Simulation summary

| Crystal | System | Functional | Remark | Result |
|---|---|---|---|---|
| defect complex of N_O and F near the interface of amorphous Al2O3 on amorphous InGaZnO4 | 2.5 Å deep in a-InGaZnO4, measured from interface 1 | r2SCAN | one site in one model; includes a wider rearrangement of the stack; an unsure charge correction; not checked against measurements | binding energy of F relative to a free F atom (positive if bound), charge state +4 before and after binding 3.94 eV; energy gain on capture of a free F atom (positive if bound), Fermi level at the a-InGaZnO4 valence band maximum 2.64 eV |
| N dangling bond + F, backed by two Si, near the interface of Si3N4 on polar GaN faces | 5.4 Å deep in a-Si3N4 on Ga-face GaN (0001), interface 1 | HSE06 | one site in one model; the site was built around H, so may be tight; a lower structure may be missing; the passivant doesn't stay bonded at the defect; the defect moves or rebonds away from this site; not checked against measurements | binding energy of F relative to a free F atom (positive if bound), charge state -1 before and after binding 3.05 eV; energy released on binding a free F atom with the Fermi level in the middle of the GaN band gap 2.86 eV; fluorine binding energy referenced to the isolated atom in the n-type limit (Fermi energy at the CBM of GaN, positive if favorable) 3.61 eV |
| an O vacancy with added F near the interface of monoclinic HfO2(001) on amorphous SiO2 | 1.5 Å into the monoclinic HfO2 from interface 1 | r2SCAN | one site in one model; a lower state of another sort isn't counted; not checked against measurements | binding energy (positive if bound) relative to a free F atom (Fermi level at the VBM of monoclinic HfO2) 4.94 eV; binding energy (positive if bound) relative to a free F atom (Fermi level at mid-gap of monoclinic HfO2) 7.23 eV |
| defect complex of N_O and F near the interface of amorphous SiO2 on amorphous InGaZnO4 | 3.0 Å deep in a-InGaZnO4, measured from interface 1 | r2SCAN | one site in one model; includes a wider rearrangement of the stack; its depth differs with its charge; not checked against measurements | binding energy of F relative to a free F atom (positive if bound), charge state +1 before and after binding 3.59 eV |